Al2PtRu [P2_1], (100) surface plane by r2SCAN meta-GGA → work function φ 4.86 eV
CuLaCsTe3 [Cmcm], (130) surface plane by r2SCAN+rVV10 → work function φ 4.75 eV
CuS2 [Pnnm], (010) surface by r2SCAN+rVV10 → work function φ 5.30 eV
Ni2Fe [I4/mmm], (102) surface plane by r2SCAN meta-GGA → work function φ 4.67 eV
CdBiBa2O6 [R-3], (10-11) surface plane by r2SCAN meta-GGA → work function φ 4.21 eV
YCuGaSi [Cmcm], (131) surface by r2SCAN meta-GGA → work function φ 4.22 eV
TaMoRe2 [Fm-3m], (110) surface by r2SCAN meta-GGA → work function φ 4.75 eV
VTiC2 [Pmmn], (010) surface plane by GGA-PBEsol → work function φ 4.16 eV